Calculated properties

Ca1 Mn2 P2 [I4/mmm], (001)-oriented surface, terminated by a half-occupied layer of Ca, with P beneath, from the bulk band edges; HSE; electron affinity (EA): 1.48 eV
Ca4 Sc1 Zn5 [P4/mmm], (110)-oriented surface, Ca4 Sc1 Zn5-terminated, with Ca4 Sc1 Zn5 beneath; r²SCAN; change in distance of the outermost Ca atoms from the slab midplane on relaxation: 0.20 Å; change in distance of the outermost Sc atoms from the slab midplane on relaxation: -0.29 Å; change in distance of the outermost Zn atoms from the slab midplane on relaxation: -0.19 Å